Computed values

Crystal & Symmetry & Case & Theory & Remark & Result \\
\hline
(001)-oriented orthorhombic titanium niobium silicide TiNb$_2$Si$_6$ surface & C222, no. 21 & 19.7 Å slab & MGGAC & - & density of states within about 0.2 eV of the Fermi level 0.470 states/eV per atom \\
Y3C2 & R-3m & (11-20) surface, 5.4 Å film & vdW-DF3-opt2 & - & density of states within about 0.2 eV of the Fermi level 0.502 states/eV per atom \\
Pt3Pd7 & C2/m & - & LDA & - & density of states within about 0.2 eV of the Fermi level 1.957 states/eV per atom \\
Pt8In & I4/mmm & (001) surface, 5.9 Å film & HSE06 & - & density of states within about 0.2 eV of the Fermi level 0.523 states/eV per atom \\
(0001)-oriented hcp Ca surface & - & 16.0 Å slab & r2SCAN+D4 & - & density of states within about 0.2 eV of the Fermi level 1.260 states/eV per atom \\
(100)-oriented tetragonal Lu-Au-In compound Lu$_2$Au$_2$In surface & P4/mbm, no. 127 & 3.9 Å slab & r2SCAN & doubtful & density of states within about 0.2 eV of the Fermi level 0.730 states/eV per atom \\
(110)-oriented tetragonal V-Mo-Ir compound VMo$_4$Ir$_5$ surface & P4/mmm, no. 123 & 7.7 Å slab & PBEsol & - & density of states within about 0.2 eV of the Fermi level 1.060 states/eV per atom \\
(110)-oriented tetragonal V-Mo compound V$_2$Mo surface & I4/mmm, no. 139 & 6.4 Å slab & HSE06 & - & density of states within about 0.2 eV of the Fermi level 0.817 states/eV per atom \\
TaNiCu & P-6m2 & (11-20) surface, 4.1 Å film & rMS-RPBEl & - & density of states within about 0.2 eV of the Fermi level 0.973 states/eV per atom \\
NiCu8 & I4/mmm & - & AM05 & - & density of states within about 0.2 eV of the Fermi level 0.317 states/eV per atom \\
tetragonal Co-Pt compound Co$_3$Pt & I4/mmm, no. 139 & - & HSEsol & - & density of states within about 0.2 eV of the Fermi level 0.368 states/eV per atom; spin polarisation near the Fermi level -49.80 %; largest spin moment on one atom 2.180 μB \\
(100)-oriented tetragonal Nb-In compound Nb$_2$In$_5$ surface & P4/mbm, no. 127 & 10.0 Å slab & r2SCAN & - & density of states within about 0.2 eV of the Fermi level 0.795 states/eV per atom \\
(11-20)-oriented trigonal Hf$_3$ZrC$_2$Sn$_2$ surface & P3m1, no. 156 & 5.0 Å slab & PBEsol & doubtful & density of states within about 0.2 eV of the Fermi level 0.689 states/eV per atom \\
(110)-oriented orthorhombic Co-Cu-Al compound Co$_3$Cu$_2$Al$_8$ surface & Cmmm, no. 65 & 6.5 Å slab & LDA & - & density of states within about 0.2 eV of the Fermi level 0.577 states/eV per atom \\
(100)-oriented CrB-type MnB surface & - & 8.7 Å slab & HSE06 & - & density of states within about 0.2 eV of the Fermi level 0.283 states/eV per atom; spin polarisation near the Fermi level 20.81 %; largest spin moment on one atom 3.780 μB \\
molybdenum phosphide MoP & - & (110) thin film, ca. 8 Å thick, outermost phosphorus exchanged for arsenic & r2SCAN & - & density of states within about 0.2 eV of the Fermi level 0.756 states/eV per atom \\
(101)-oriented tetragonal Mg-Zn-Al compound Mg$_5$Zn$_4$Al$_4$ surface & I4/m, no. 87 & 3.8 Å slab & SOGGA & doubtful & density of states within about 0.2 eV of the Fermi level 0.532 states/eV per atom \\
(10-10)-oriented hexagonal Au-In compound AuIn surface & P6$_3$/mmc, no. 194 & 11.2 Å slab & r2SCAN & - & density of states within about 0.2 eV of the Fermi level 0.370 states/eV per atom \\
(110)-oriented tetragonal Sc-Co-Ga compound Sc$_5$CoGa$_4$ surface & P4/mmm, no. 123 & 4.5 Å slab & r2SCAN & - & density of states within about 0.2 eV of the Fermi level 0.703 states/eV per atom; spin polarisation near the Fermi level -7.31 %; largest spin moment on one atom 1.447 μB \\
monoclinic Ti-Nb-Al compound TiNbAl$_6$ & C2/m, no. 12 & - & r2SCAN & - & density of states within about 0.2 eV of the Fermi level 0.315 states/eV per atom \\
NbMoN & P4/nmm & (100) surface, 10.8 Å film & LDA & - & density of states within about 0.2 eV of the Fermi level 0.537 states/eV per atom \\
TiCuSn4 & P4/mcc & (101) surface, 4.2 Å film & PBEsol & - & density of states within about 0.2 eV of the Fermi level 0.706 states/eV per atom \\
TaNb3Ru4 & P4/mmm & (110) surface, 10.7 Å film & PBEsol & - & density of states within about 0.2 eV of the Fermi level 0.978 states/eV per atom \\
RuFeIr3 & C2/m & (100) surface, 9.7 Å film & LDA & - & density of states within about 0.2 eV of the Fermi level 1.190 states/eV per atom; spin polarisation near the Fermi level -0.38 %; largest spin moment on one atom 2.466 μB \\
(001)-oriented monoclinic Co-Pt-Ni compound Co$_2$PtNi$_2$ surface & C2/m, no. 12 & 4.0 Å slab & PBEsol & - & density of states within about 0.2 eV of the Fermi level 1.574 states/eV per atom; spin polarisation near the Fermi level -73.37 %; largest spin moment on one atom 2.041 μB \\
(100)-oriented tetragonal Ti-Ni-Al compound Ti$_2$NiAl surface & I4/mmm, no. 139 & 8.2 Å slab & r2SCAN & - & density of states within about 0.2 eV of the Fermi level 0.917 states/eV per atom \\
tetragonal europium iron silicide EuFe$_2$Si$_2$ & I4/mmm, no. 139 & - & r2SCAN & - & density of states within about 0.2 eV of the Fermi level 0.879 states/eV per atom; spin polarisation near the Fermi level 17.06 %; largest spin moment on one atom 6.324 μB \\
(100)-oriented monoclinic calcium zinc germanide CaZn$_3$Ge$_2$ surface & C2/m, no. 12 & 7.2 Å slab & HSE06 & - & density of states within about 0.2 eV of the Fermi level 0.200 states/eV per atom \\
(100)-oriented tetragonal LaRh$_2$SbAs surface & P4/nmm, no. 129 & 6.6 Å slab & MS1 & - & density of states within about 0.2 eV of the Fermi level 0.683 states/eV per atom \\
orthorhombic Ti-Pd-Au compound TiPdAu$_2$ & Pmmn, no. 59 & - & HLE17 & - & density of states within about 0.2 eV of the Fermi level 0.859 states/eV per atom \\
(311)-oriented Ag surface & - & 7.3 Å slab & HSE06 & - & density of states within about 0.2 eV of the Fermi level 0.222 states/eV per atom \\
(100)-oriented monoclinic tungsten titanium molybdenum carbide WTi$_3$Mo$_2$C$_6$ surface & C2/m, no. 12 & 13.7 Å slab & HSE06 & - & density of states within about 0.2 eV of the Fermi level 0.296 states/eV per atom \\